Calculated properties

## orthorhombic ordered Zr₀.₅Ti₀.₅Si (Pmn2₁), (100)-oriented surface, 7.4 Å film
DFT-PBE results
remark: doubtful: it includes the strain energy of another functional's geometry
surface energy: 1.91 J/m²

## monoclinic HfTi₂ (C2/m), (110)-oriented surface, 11.5 Å film
DFT-PBE results
remark: doubtful: it includes the strain energy of another functional's geometry
surface energy: 1.92 J/m²

## WZ gallium arsenide, (101̄0)-oriented surface, 3.5 Å film
DFT-PBEsol results
surface energy: 0.51 J/m²
measured: GaAs (F-43m): surface energy = 0.76 J/m² ((110) face, fracture surface energy)

## rutile germanium dioxide (P4₂/mnm), (100)-oriented surface, 9.0 Å film
rigid-ion Morse (force field) results
surface energy: 2.10 J/m²

## α-copper metavanadate (P1̄), (100)-oriented surface, 10.0 Å film
DFT (LDA) results
surface energy: 0.70 J/m²

## monoclinic Ni₃Sn₄ (C2/m), (001)-oriented surface, 5.0 Å film
DFT-PBE results
remark: doubtful: it includes the strain energy of another functional's geometry
surface energy: 0.98 J/m²

## rhombohedral strontium subnitride (R3̄m), (112̄0)-oriented surface, 7.6 Å film
PET-OMat-S (machine-learned potential) results
surface energy: 0.39 J/m²

## orthorhombic AuCuIn₈ (C222), (010)-oriented surface, 11.9 Å film
DFT (LDA) results
remark: doubtful: it includes the strain energy of another functional's geometry
surface energy: 0.65 J/m²

## orthorhombic W₂MoSi₆ (C222), (001)-oriented surface, 19.8 Å film
DFT-r2SCAN results
remark: doubtful: it includes the strain energy of another functional's geometry
surface energy: 2.13 J/m²

## monoclinic YIn₂GaN₄ (Cm), (010)-oriented surface, 7.1 Å film
DFT-r2SCAN results
surface energy: 1.26 J/m²

## tetragonal NiCuAl₂ (P4/mmm), (110)-oriented surface, 10.2 Å film
DFT-PBEsol results
surface energy: 1.51 J/m²

## monoclinic GaAlSe₃ (Cm), (010)-oriented surface, 5.7 Å film
PET-MAD-S 1.6+D3(BJ) (machine-learned potential) results
surface energy: 0.30 J/m²

## monoclinic NbMoAs₄ (C2/m), (100)-oriented surface, 12.6 Å film
r2SCAN+rVV10 results
remark: doubtful: it includes the strain energy of another functional's geometry
surface energy: 0.46 J/m²

## WC-type molybdenum mononitride (P6̄m2), (112̄0)-oriented surface, 4.3 Å film
PW91 results
remark: doubtful: it includes the strain energy of another functional's geometry
surface energy: 1.98 J/m²

## tetragonal TiRuNiAl (P4mm), (110)-oriented surface, 10.7 Å film
DFT-PBEsol results
surface energy: 2.09 J/m²

## tetragonal ordered Hf₀.₂Ti₀.₈N (I4/m), (001)-oriented surface, 4.3 Å film
DFT-PBEsol results
remark: doubtful: it includes the strain energy of another functional's geometry
surface energy: 1.72 J/m²